Computed values

Calculations on Cs4Sn3I12 [R-3m] with r²SCAN+rVV10 yield a heat of formation of -1.06 eV atom⁻¹.

With r²SCAN, we obtain for LaRe2Si2 [I4/mmm] a heat of formation of -0.46 eV atom⁻¹.